- Ac2MgHfS6 (P21/c): r2SCAN EFG tensor eigenvalue V_zz for Hf 7.88 ×10²¹ V/m², electric field gradient asymmetry η at the hafnium nucleus 0.35, Hf NQCC (absolute value) 642 MHz, highest ν_NQR(Hf) 136 MHz
- GeNi2Rh (Fmmm, #69): r2SCAN 11 component of the elastic stiffness tensor in Voigt notation 290 GPa, 12 component of the elastic stiffness tensor in Voigt notation 199 GPa, 13 component of the elastic stiffness tensor in Voigt notation 162 GPa, 22 component of the elastic stiffness tensor in Voigt notation 294 GPa, 23 component of the elastic stiffness tensor in Voigt notation 157 GPa, 33 component of the elastic stiffness tensor in Voigt notation 312 GPa